DFT results

* uncovered (111) face of palladium, surface Pd atom (bonded to 9 Pd, and to N and 3 Si of the adsorbate; 0.1 Å below the adsorbate-free surface's top heavy atom) beside reacted trisilylamine (split into H6NSi3 (on Pd) and 3 × H (on Pd)), surface coverage 0.95 nm⁻²: r²SCAN on r²SCAN+rVV10 geometries (remark: other products may be lower) Bader charge of Pd (ground state) -0.01 e, Bader charge of Pd (with the core hole, counting its charge) 0.20 e
* Ni3Si (trinickel silicide) [Pm-3m, No. 221], palladium diffusion via vacancies, replacing nickel, with a nickel-site vacancy as its partner: r²SCAN Bader charge of Pd (at the transition state) -0.54 e, magnetic moment of Pd (at the transition state) 0.03 μB, relaxation volume (at the transition state) 4.3 Å³, shortest Pd-Ni distance (at the transition state) 2.49 Å, shortest Pd-Si distance (at the transition state) 2.51 Å